interstitial C at the coincidence interface of tetragonal MoSi2(110) with two sheets of graphene, one solute atom per 0.71 nm², matched at 4:13 surface cells, rotated by 13.9°, graphene strained by 2.1% and 1.8% by RPBE+D4 (remark: not checked against measurements; an idealized interface, with no sites tried inside the graphene) → segregation energy from an interstitial site in bulk MoSi2 (negative if bound) (most stable site) -3.67 eV
interstitial O at the coincidence interface of tetragonal MoSi2(110) with N-terminated wurtzite AlN(000-1), one solute atom per 0.71 nm², matched at 4:9 surface cells, rotated by 0.1°, AlN strained by -2.8% and -3.1% by RPBE (remark: not checked against measurements; an idealized interface, with no sites tried inside the AlN) → segregation energy from an interstitial site in bulk MoSi2 (negative if bound) (most stable site) -4.22 eV
interstitial H at the coincidence interface of tetragonal MoSi2(110) with Ru(0001), most stable interstitial site, one solute atom per 1.24 nm², matched at 7:19 surface cells, rotated by 4.2°, Ru strained by 1.6% and 1.3% by DFT (r2SCAN) (remark: not checked against measurements; an idealized interface, with no sites tried inside the Ru) → segregation energy from an interstitial site in bulk MoSi2 (negative if bound) -1.05 eV
interstitial N at the coincidence interface of tetragonal MoSi2(110) with β-Si3N4(0001), most stable interstitial site, one solute atom per 0.53 nm², matched at 3:1 surface cells, rotated by 29.9°, Si3N4 strained by 3.1% and 2.8% by DFT (r2SCAN) (remark: not checked against measurements; an idealized interface, with no sites tried inside the Si3N4) → segregation energy from an interstitial site in bulk MoSi2 (negative if bound) -3.78 eV
interstitial fluorine at the coincidence interface joining the (110) face of tetragonal MoSi2 to the tantalum-terminated (0001) face of TaN in the WC structure, most stable interstitial site, one solute atom per 0.71 nm², matched at 4:9 surface cells, rotated by 0.1°, TaN strained by 2.8% and 2.5% by DFT (r2SCAN) (remark: not checked against measurements; an idealized interface, with no sites tried inside the TaN) → segregation energy from an interstitial site in bulk MoSi2 (negative if bound) -4.12 eV
interstitial O at the metastable form of the coincidence interface of tetragonal MoSi2(110) with O-terminated α-quartz SiO2(0001), one solute atom per 1.59 nm², matched at 9:7 surface cells, rotated by 19°, SiO2 strained by 4.4% and 4% by DFT (r2SCAN) (remark: not checked against measurements; an idealized interface, with no sites tried inside the SiO2; the partner has distorted; the clean interface may be only metastable; the host has moments that may be an artifact) → segregation energy from an interstitial site in bulk MoSi2 (negative if bound) (most stable site) -5.34 eV
B interstitial segregant at the (103)[010] symmetrical tilt grain boundary in C11b-type MoSi2, most stable interstitial site, one solute atom per 0.99 nm² by DFT (r2SCAN) (remark: not checked against measurements) → segregation energy from an interstitial site in bulk MoSi2 (negative if bound) -0.90 eV
interstitial O at the coincidence interface of tetragonal MoSi2(110) with Ti(0001), one solute atom per 0.71 nm², matched at 4:9 surface cells, rotated by 0.1°, Ti strained by 2.8% and 2.5% by RPBE (remark: not checked against measurements; an idealized interface, with no sites tried inside the Ti) → segregation energy from an interstitial site in bulk MoSi2 (negative if bound) (most stable site) -5.48 eV